{"formula": "Ba6PN2", "sg": "No. 12", "case": "(010) surface plane, film thickness 8.2 Å", "xc": "TM", "DOS near EF (about ±0.2 eV) [states/eV per atom]": 0.448}
{"formula": "MnPdAl2", "sg": "No. 123", "case": "(110) surface plane, film thickness 6.0 Å", "xc": "DFT (PBEsol)", "DOS near EF (about ±0.2 eV) [states/eV per atom]": 0.781, "spin polarization near the Fermi level [%]": -16.76, "largest single-site spin moment (m_max) [Bohr magnetons]": 2.935}
{"formula": "LaIr2SnSb", "sg": "No. 129", "case": "(100) surface plane, film thickness 8.8 Å", "xc": "DFT-LDA", "DOS near EF (about ±0.2 eV) [states/eV per atom]": 0.663}
{"formula": "Ca2Cu3", "sg": "No. 164", "xc": "vdW-DF-cx", "DOS near EF (about ±0.2 eV) [states/eV per atom]": 0.506}
{"formula": "FeCoZn", "case": "(110)-oriented slab, thickness t ≈ 10 Å", "xc": "hybrid DFT (HSE06)", "DOS near EF (about ±0.2 eV) [states/eV per atom]": 0.214, "spin polarization near the Fermi level [%]": 13.92, "largest single-site spin moment (m_max) [Bohr magnetons]": 3.208}
{"formula": "Ag7Cu2", "sg": "No. 12", "case": "(100) surface plane, film thickness 17.3 Å", "xc": "DFT-LDA", "DOS near EF (about ±0.2 eV) [states/eV per atom]": 0.295}
{"formula": "CrIrGa2", "sg": "No. 225", "xc": "DFT (PBEsol)", "DOS near EF (about ±0.2 eV) [states/eV per atom]": 0.448, "mean carrier speed at the Fermi energy [10⁵ m/s]": 3.493, "spin polarization near the Fermi level [%]": -11.35, "polycrystalline shear modulus in the Voigt-Reuss-Hill approximation [GPa]": 57.34, "isotropic Young's modulus in the Voigt–Reuss–Hill (VRH) scheme [GPa]": 155.2, "C11 [GPa]": 228.3}
{"formula": "WTi2O6", "case": "(10-10)-oriented slab, ~13 Å thick, indexed on the ordered crystal's axes", "xc": "MS0", "DOS near EF (about ±0.2 eV) [states/eV per atom]": 0.500, "spin polarization near the Fermi level [%]": 10.49, "largest single-site spin moment (m_max) [Bohr magnetons]": 0.669}
{"formula": "ZrV2Ga4", "sg": "No. 139", "xc": "r²SCAN+D3(BJ)-ATM", "DOS near EF (about ±0.2 eV) [states/eV per atom]": 0.327}
{"formula": "Y3Ag2In", "sg": "P4/mmm", "case": "(110) surface, 7.6 Å film", "xc": "DFT (PBEsol)", "DOS near EF (about ±0.2 eV) [states/eV per atom]": 1.090}
{"formula": "Sc3Ir2Ni", "sg": "No. 123", "xc": "r²SCAN-L", "DOS near EF (about ±0.2 eV) [states/eV per atom]": 0.440}
{"formula": "Sr2Cu", "sg": "No. 140", "xc": "hybrid DFT (HSE06)", "DOS near EF (about ±0.2 eV) [states/eV per atom]": 0.684}
{"formula": "VTaC2", "sg": "No. 12", "case": "(100) surface plane, film thickness 19.4 Å", "xc": "vdW-DF", "DOS near EF (about ±0.2 eV) [states/eV per atom]": 0.430}
{"formula": "TaNb2Ge6", "sg": "No. 21", "case": "(001) surface plane, film thickness 6.7 Å", "xc": "r²SCAN+D3(BJ)", "DOS near EF (about ±0.2 eV) [states/eV per atom]": 0.870}
{"formula": "TiCu3O4", "sg": "No. 8", "case": "(010) surface plane, film thickness 7.3 Å", "xc": "hybrid DFT (HSE06)", "DOS near EF (about ±0.2 eV) [states/eV per atom]": 0.261}
{"formula": "V2W5", "case": "(001)-oriented slab, ~14 Å thick ({310} of the parent cubic lattice), outermost W replaced by Ta", "xc": "SCAN+rVV10", "DOS near EF (about ±0.2 eV) [states/eV per atom]": 0.723}
{"formula": "CoPt4", "sg": "No. 87", "case": "(110) surface plane, film thickness 4.3 Å", "xc": "DFT (r2SCAN)", "DOS near EF (about ±0.2 eV) [states/eV per atom]": 1.260, "spin polarization near the Fermi level [%]": -36.57, "largest single-site spin moment (m_max) [Bohr magnetons]": 2.286}
{"formula": "NbNi3", "case": "(0001)-oriented slab, thickness ≈ 13 Å, Ta substituted for the outermost Nb", "xc": "DFT (r2SCAN)", "DOS near EF (about ±0.2 eV) [states/eV per atom]": 0.454}
{"formula": "Fe3Pt", "sg": "P63/mmc", "case": "(0001) surface, 19.2 Å film", "xc": "DFT (r2SCAN)", "DOS near EF (about ±0.2 eV) [states/eV per atom]": 0.797, "spin polarization near the Fermi level [%]": -65.06, "largest single-site spin moment (m_max) [Bohr magnetons]": 3.179}
{"formula": "ZrIr2", "sg": "No. 141", "case": "(001) surface plane, film thickness 6.2 Å", "xc": "r²SCAN+SOC", "DOS near EF (about ±0.2 eV) [states/eV per atom]": 1.024}
{"formula": "Sc2Ru3Al", "sg": "Cmmm", "case": "(010) surface, 6.6 Å film", "xc": "hybrid DFT (HSE06)", "remark": "doubtful", "DOS near EF (about ±0.2 eV) [states/eV per atom]": 0.559}
{"formula": "TiNb4C4", "sg": "No. 87", "case": "(001) surface plane, film thickness 8.9 Å", "xc": "vdW-DF3-opt1", "remark": "doubtful", "DOS near EF (about ±0.2 eV) [states/eV per atom]": 0.356}
{"formula": "YPt2Al", "sg": "No. 194", "case": "(10-10) surface plane, film thickness 7.5 Å", "xc": "DFT (r2SCAN)", "remark": "doubtful", "DOS near EF (about ±0.2 eV) [states/eV per atom]": 0.478}
{"formula": "NbRhAu", "sg": "I4mm", "case": "(110) surface, 4.7 Å film", "xc": "DFT-LDA", "DOS near EF (about ±0.2 eV) [states/eV per atom]": 0.839}